Computed values

When a surface Rh atom (bonded to 9 Rh, and to C of the adsorbate; level with the adsorbate-free surface's top heavy atom; one of 3 alike) beside the adsorbed product of the step InMe3 → InMe2* + Me* on bare (111)-oriented rhodium surface (surface coverage 1.01 nm⁻²) is calculated with RPBE ΔSCF on r2SCAN+rVV10 geometries (remark: its lab check passed, but had no case like this; the product may have lower forms), the Rh 3d5/2 BE (vs. E$_{F}$, one-point calibration to experiment) is 306.93 eV and the Rh 3d5/2 chemical shift referenced to the substrate's own Rh 3d5/2 line is -0.29 eV.